Calculated properties

r²SCAN run on Mo (Im3̄m), W on one Mo site paired with F displaced from the center of a second, vacant Mo site, supercell of 108 sites, pair distance 4.29 Å, ideal sites 5.23 Å apart, 1 shared host neighbour, F with 5 neighbouring Mo finished: relaxation volume change ΔV_rel on pairing = 0.0 Å³, max. displacement of a matrix atom = 0.08 angstrom, Bader charge on W = -0.15 e, shortest W-Mo interatomic distance = 2.68 angstrom, off-centre shift of tungsten relative to its lattice site = 0.01 angstrom, Bader charge on F = -0.79 e